Relaxed structures from a DFT study of the reaction HCl(g) → Cl* + H* (dissociative adsorption; Cl goes to the Al rest atom and H to the Al adatom) at an adatom and the nearest rest atom (bare Al and bare Al) on clean AlN(0001)-2×2 with Al adatoms

They can include metastable forms and reference structures, such as a clean host or a free molecule. Learned potentials proposed many of the starting structures, and made any amorphous part.

A slab (Al51B3ClF9H10N48), relaxed in r2SCAN+rVV10 with the first 45 atoms held:
122
Lattice="10.7519 0 0 -5.3759 9.3114 0 0 0 27.5" pbc="T T F"
F 3.006 1.156 6
F 8.248 2.026 6
F -0.502 3.026 6
F -2.37 4.259 6
F 2.872 5.129 6
F 4.874 6.13 6
F 3.006 7.363 6
F -2.504 8.233 6
F -0.502 9.234 6
B 3.584 0 6.457
B -1.792 3.104 6.457
B 3.584 6.208 6.457
H 8.96 0 6.987
H 0.896 1.552 6.987
H 6.272 1.552 6.987
H 3.584 3.104 6.987
H 0.896 4.656 6.987
H 6.272 4.656 6.987
H -1.792 6.208 6.987
H -4.48 7.76 6.987
H 0.896 7.76 6.987
N 3.584 0 7.997
N 8.96 0 7.997
N 0.896 1.552 7.997
N 6.272 1.552 7.997
N -1.792 3.104 7.997
N 3.584 3.104 7.997
N 0.896 4.656 7.997
N 6.272 4.656 7.997
N -1.792 6.208 7.997
N 3.584 6.208 7.997
N -4.48 7.76 7.997
N 0.896 7.76 7.997
Al 1.792 0 8.585
Al 7.168 0 8.585
Al -0.896 1.552 8.585
Al 4.48 1.552 8.585
Al 1.792 3.104 8.585
Al 7.168 3.104 8.585
Al -0.896 4.656 8.585
Al 4.48 4.656 8.585
Al -3.584 6.208 8.585
Al 1.792 6.208 8.585
Al -0.896 7.76 8.585
Al 4.48 7.76 8.585
N 1.781 0.004 10.469
N -0.889 1.545 10.472
N 4.483 1.56 10.472
N 1.789 3.1 10.464
N 7.158 3.108 10.469
N -0.892 4.663 10.472
N 4.489 4.65 10.47
N 1.783 6.21 10.474
N 7.167 6.205 10.465
N -0.886 7.752 10.469
N 4.484 7.767 10.471
N 1.79 9.306 10.463
Al 8.958 0.002 11.09
Al 0.894 1.55 11.109
Al 6.277 1.553 11.085
Al 3.583 3.11 11.086
Al 8.958 3.102 11.07
Al 0.898 4.656 11.09
Al 6.272 4.655 11.109
Al -1.79 6.212 11.09
Al 3.584 6.205 11.07
Al -4.478 7.762 11.089
Al 0.895 7.758 11.113
Al -1.794 9.306 11.065
N -1.797 9.301 12.942
N 8.95 0.005 12.963
N 6.284 1.549 12.953
N 0.894 1.552 13.01
N 3.575 3.117 12.96
N 8.954 3.099 12.95
N 0.903 4.65 12.963
N 6.275 4.659 13.01
N -1.793 6.218 12.963
N 3.585 6.199 12.953
N -4.472 7.761 12.961
N 0.897 7.759 13.016
Al 4.48 1.547 13.534
Al 7.173 0.019 13.609
Al 9.83 1.553 13.591
Al 1.797 3.115 13.6
Al 7.176 3.085 13.597
Al -0.899 4.654 13.561
Al 4.467 4.659 13.594
Al -3.571 6.229 13.596
Al 1.806 6.186 13.59
Al -0.916 7.766 13.604
Al 4.48 7.76 13.561
Al -3.569 9.296 13.598
N 4.475 1.557 15.352
N -0.895 4.654 15.389
N 4.479 7.757 15.388
N 7.159 0.014 15.515
N 9.825 1.55 15.491
N 1.803 3.099 15.516
N 7.17 3.09 15.499
N 4.477 4.643 15.513
N -3.567 6.233 15.495
N 1.81 6.176 15.49
N -0.906 7.775 15.512
N -3.573 9.303 15.499
Al 0.873 1.537 15.927
Al 6.294 4.667 15.926
Al 0.906 7.74 15.911
Al 3.619 3.043 16.065
Al 3.613 0.064 16.202
Al 6.201 1.558 16.201
Al -1.784 3.132 16.167
Al 0.86 4.65 16.172
Al -1.767 6.186 16.17
Al 3.606 6.236 16.172
Al 6.242 7.767 16.167
Al 3.589 9.279 16.17
H 3.741 2.83 17.718
Al -0.902 4.651 17.99
Al 4.487 7.762 17.99
Al 4.621 1.317 18.257
Cl 4.508 1.525 20.365

A slab (Al51B3ClF9H10N48), relaxed in r2SCAN+rVV10 with the first 45 atoms held:
122
Lattice="10.7519 0 0 -5.3759 9.3114 0 0 0 27.5" pbc="T T F"
F 3.006 1.156 6
F 8.248 2.026 6
F -0.502 3.026 6
F -2.37 4.259 6
F 2.872 5.129 6
F 4.874 6.13 6
F 3.006 7.363 6
F -2.504 8.233 6
F -0.502 9.234 6
B 3.584 0 6.457
B -1.792 3.104 6.457
B 3.584 6.208 6.457
H 8.96 0 6.987
H 0.896 1.552 6.987
H 6.272 1.552 6.987
H 3.584 3.104 6.987
H 0.896 4.656 6.987
H 6.272 4.656 6.987
H -1.792 6.208 6.987
H -4.48 7.76 6.987
H 0.896 7.76 6.987
N 3.584 0 7.997
N 8.96 0 7.997
N 0.896 1.552 7.997
N 6.272 1.552 7.997
N -1.792 3.104 7.997
N 3.584 3.104 7.997
N 0.896 4.656 7.997
N 6.272 4.656 7.997
N -1.792 6.208 7.997
N 3.584 6.208 7.997
N -4.48 7.76 7.997
N 0.896 7.76 7.997
Al 1.792 0 8.585
Al 7.168 0 8.585
Al -0.896 1.552 8.585
Al 4.48 1.552 8.585
Al 1.792 3.104 8.585
Al 7.168 3.104 8.585
Al -0.896 4.656 8.585
Al 4.48 4.656 8.585
Al -3.584 6.208 8.585
Al 1.792 6.208 8.585
Al -0.896 7.76 8.585
Al 4.48 7.76 8.585
N 1.785 0.006 10.47
N -0.887 1.546 10.467
N 4.483 1.558 10.477
N 1.791 3.098 10.462
N 7.16 3.105 10.474
N 4.488 4.644 10.472
N -0.894 4.661 10.47
N 1.781 6.208 10.468
N 7.165 6.206 10.464
N -0.89 7.759 10.473
N 4.484 7.768 10.468
N 1.792 9.31 10.467
Al 3.578 0.001 11.082
Al 8.966 0.008 11.091
Al 0.892 1.55 11.113
Al 6.273 1.554 11.093
Al 3.579 3.104 11.097
Al 8.962 3.096 11.076
Al 0.897 4.65 11.086
Al 6.273 4.653 11.103
Al -1.79 6.211 11.082
Al 3.584 6.205 11.059
Al -4.478 7.768 11.087
Al 0.896 7.757 11.099
N 3.583 6.197 12.935
N 3.575 0.002 12.978
N 8.963 0.012 12.963
N 0.889 1.552 13.001
N 6.279 1.55 12.974
N 3.572 3.104 12.977
N 8.96 3.092 12.959
N 0.9 4.642 12.954
N 6.278 4.658 13.002
N -1.793 6.221 12.952
N -4.473 7.77 12.956
N 0.9 7.755 12.994
Al 1.777 0.002 13.623
Al 7.188 0.002 13.581
Al 4.482 1.558 13.572
Al 9.851 1.553 13.642
Al 1.778 3.102 13.628
Al 7.187 3.093 13.59
Al -0.9 4.656 13.554
Al 4.464 4.658 13.575
Al -3.573 6.237 13.576
Al 1.803 6.177 13.567
Al -0.905 7.76 13.58
Al 4.477 7.754 13.55
N 4.491 1.555 15.439
N -0.915 4.676 15.379
N 4.472 7.737 15.374
N 1.789 0.001 15.526
N 9.841 1.552 15.54
N 1.773 3.105 15.518
N 7.169 3.098 15.502
N 4.479 4.644 15.475
N -3.574 6.243 15.463
N 1.802 6.164 15.455
N -0.886 7.78 15.493
N 1.813 9.291 15.477
Al 6.287 4.688 15.904
Al 0.928 7.718 15.925
Al 3.585 0.019 16.033
Al 6.31 1.516 16.106
Al 3.557 3.114 16.109
Al 3.587 6.21 16.148
Al 0.878 1.555 16.201
Al -1.77 3.147 16.179
Al 0.843 4.657 16.16
Al -1.79 6.204 16.156
Al 6.222 7.754 16.164
Al 3.615 9.263 16.171
H 3.8 0.258 17.714
Al 4.638 1.788 17.965
Al -0.922 4.726 17.977
Al 4.444 7.687 17.973
Cl 1.054 1.528 18.355

A slab (Al51B3ClF9H10N48), relaxed in r2SCAN+rVV10 with the first 45 atoms held:
122
Lattice="10.7519 0 0 -5.3759 9.3114 0 0 0 27.5" pbc="T T F"
F 3.006 1.156 6
F 8.248 2.026 6
F -0.502 3.026 6
F -2.37 4.259 6
F 2.872 5.129 6
F 4.874 6.13 6
F 3.006 7.363 6
F -2.504 8.233 6
F -0.502 9.234 6
B 3.584 0 6.457
B -1.792 3.104 6.457
B 3.584 6.208 6.457
H 8.96 0 6.987
H 0.896 1.552 6.987
H 6.272 1.552 6.987
H 3.584 3.104 6.987
H 0.896 4.656 6.987
H 6.272 4.656 6.987
H -1.792 6.208 6.987
H -4.48 7.76 6.987
H 0.896 7.76 6.987
N 3.584 0 7.997
N 8.96 0 7.997
N 0.896 1.552 7.997
N 6.272 1.552 7.997
N -1.792 3.104 7.997
N 3.584 3.104 7.997
N 0.896 4.656 7.997
N 6.272 4.656 7.997
N -1.792 6.208 7.997
N 3.584 6.208 7.997
N -4.48 7.76 7.997
N 0.896 7.76 7.997
Al 1.792 0 8.585
Al 7.168 0 8.585
Al -0.896 1.552 8.585
Al 4.48 1.552 8.585
Al 1.792 3.104 8.585
Al 7.168 3.104 8.585
Al -0.896 4.656 8.585
Al 4.48 4.656 8.585
Al -3.584 6.208 8.585
Al 1.792 6.208 8.585
Al -0.896 7.76 8.585
Al 4.48 7.76 8.585
N 1.781 0.004 10.47
N -0.889 1.546 10.472
N 4.483 1.558 10.472
N 1.789 3.1 10.463
N 7.158 3.109 10.469
N 4.49 4.65 10.469
N -0.893 4.662 10.471
N 1.783 6.21 10.472
N 7.166 6.205 10.467
N -0.887 7.752 10.47
N 4.484 7.766 10.471
N 1.79 9.307 10.463
Al 8.959 0.002 11.089
Al 0.894 1.551 11.109
Al 6.277 1.554 11.085
Al 3.583 3.109 11.085
Al 8.956 3.102 11.071
Al 0.898 4.656 11.089
Al 6.271 4.654 11.113
Al -1.79 6.211 11.09
Al 3.584 6.203 11.071
Al -4.479 7.762 11.09
Al 0.896 7.757 11.109
Al -1.795 9.306 11.067
N -1.8 9.298 12.948
N 8.952 0.005 12.961
N 0.893 1.553 13.01
N 6.283 1.551 12.953
N 3.578 3.114 12.953
N 8.951 3.099 12.953
N 0.904 4.651 12.961
N 6.273 4.658 13.016
N -1.793 6.215 12.963
N 3.584 6.197 12.953
N -4.473 7.763 12.963
N 0.899 7.758 13.01
Al 4.48 1.553 13.534
Al 7.174 0.018 13.603
Al 9.83 1.554 13.591
Al 1.805 3.118 13.604
Al 7.175 3.084 13.604
Al -0.896 4.652 13.561
Al 4.459 4.652 13.604
Al -3.572 6.229 13.595
Al 1.807 6.186 13.591
Al -0.909 7.759 13.594
Al 4.477 7.757 13.561
Al -3.578 9.3 13.594
N 4.475 1.544 15.352
N -0.897 4.656 15.389
N 4.481 7.759 15.389
N 1.804 0.003 15.512
N 7.168 0.012 15.502
N 9.824 1.554 15.491
N 1.803 3.11 15.503
N 7.16 3.088 15.512
N 4.47 4.641 15.512
N -3.567 6.238 15.494
N 1.809 6.181 15.491
N -0.9 7.771 15.512
Al 0.872 1.564 15.927
Al 6.281 4.673 15.91
Al 0.918 7.745 15.927
Al 3.618 0.059 16.064
Al 6.201 1.545 16.201
Al 3.614 3.039 16.201
Al -1.788 3.135 16.17
Al 0.866 4.648 16.167
Al -1.769 6.179 16.172
Al 3.609 6.228 16.171
Al 6.236 7.765 16.172
Al 3.592 9.282 16.167
H 3.741 0.277 17.717
Al -0.889 4.653 17.991
Al 4.475 7.766 17.991
Al 4.621 1.788 18.255
Cl 4.504 1.579 20.362

A slab (Al51B3ClF9H10N48), relaxed in r2SCAN+rVV10 with the first 45 atoms held:
122
Lattice="10.7519 0 0 -5.3759 9.3114 0 0 0 27.5" pbc="T T F"
F 3.006 1.156 6
F 8.248 2.026 6
F -0.502 3.026 6
F -2.37 4.259 6
F 2.872 5.129 6
F 4.874 6.13 6
F 3.006 7.363 6
F -2.504 8.233 6
F -0.502 9.234 6
B 3.584 0 6.457
B -1.792 3.104 6.457
B 3.584 6.208 6.457
H 8.96 0 6.987
H 0.896 1.552 6.987
H 6.272 1.552 6.987
H 3.584 3.104 6.987
H 0.896 4.656 6.987
H 6.272 4.656 6.987
H -1.792 6.208 6.987
H -4.48 7.76 6.987
H 0.896 7.76 6.987
N 3.584 0 7.997
N 8.96 0 7.997
N 0.896 1.552 7.997
N 6.272 1.552 7.997
N -1.792 3.104 7.997
N 3.584 3.104 7.997
N 0.896 4.656 7.997
N 6.272 4.656 7.997
N -1.792 6.208 7.997
N 3.584 6.208 7.997
N -4.48 7.76 7.997
N 0.896 7.76 7.997
Al 1.792 0 8.585
Al 7.168 0 8.585
Al -0.896 1.552 8.585
Al 4.48 1.552 8.585
Al 1.792 3.104 8.585
Al 7.168 3.104 8.585
Al -0.896 4.656 8.585
Al 4.48 4.656 8.585
Al -3.584 6.208 8.585
Al 1.792 6.208 8.585
Al -0.896 7.76 8.585
Al 4.48 7.76 8.585
N 1.782 0.005 10.47
N -0.887 1.546 10.469
N 4.484 1.559 10.472
N 1.79 3.102 10.465
N 7.158 3.106 10.472
N 4.489 4.649 10.469
N -0.892 4.663 10.471
N 1.781 6.212 10.469
N 7.166 6.203 10.464
N -0.889 7.753 10.474
N 4.485 7.766 10.472
N 1.789 9.307 10.463
Al 8.958 0.005 11.084
Al 0.895 1.552 11.109
Al 6.274 1.551 11.09
Al 3.585 3.107 11.089
Al 8.959 3.101 11.07
Al 0.899 4.66 11.09
Al 6.271 4.653 11.109
Al -1.793 6.209 11.09
Al 3.581 6.203 11.065
Al -4.474 7.761 11.087
Al 0.895 7.758 11.112
Al -1.794 9.31 11.07
N 3.577 6.198 12.942
N 8.952 0.009 12.953
N 6.281 1.545 12.963
N 0.897 1.556 13.01
N 3.581 3.112 12.961
N 8.959 3.096 12.95
N 0.905 4.659 12.963
N 6.273 4.654 13.01
N -1.801 6.211 12.964
N -4.464 7.758 12.96
N 0.894 7.76 13.015
N -1.8 9.308 12.953
Al 4.475 7.758 13.534
Al 7.181 0.014 13.609
Al 9.835 1.55 13.598
Al 4.48 1.552 13.561
Al 1.804 3.125 13.596
Al 7.182 3.082 13.59
Al -0.896 4.652 13.561
Al 4.459 4.661 13.598
Al -3.577 6.217 13.6
Al 1.807 6.193 13.603
Al -0.922 7.761 13.59
Al -3.575 9.302 13.595
N 4.478 1.549 15.389
N -0.898 4.656 15.388
N 4.487 7.758 15.351
N 9.843 1.546 15.499
N 1.805 3.131 15.494
N 7.182 3.075 15.491
N 4.467 4.662 15.5
N 1.809 6.207 15.51
N 7.158 6.215 15.516
N -0.932 7.76 15.49
N -3.593 9.302 15.512
N 1.808 9.31 15.514
Al 0.895 1.577 15.927
Al 6.271 4.627 15.926
Al 0.874 7.758 15.913
Al 6.202 7.759 16.063
Al 3.597 0.033 16.173
Al 6.241 1.54 16.17
Al -1.771 3.125 16.167
Al 3.605 3.082 16.167
Al 0.865 4.668 16.169
Al -1.779 6.173 16.172
Al 3.622 6.265 16.201
Al 3.623 9.254 16.201
H 5.953 7.759 17.72
Al 4.479 1.559 17.99
Al -0.897 4.649 17.99
Al 4.2 7.76 18.253
Cl 4.407 7.76 20.363
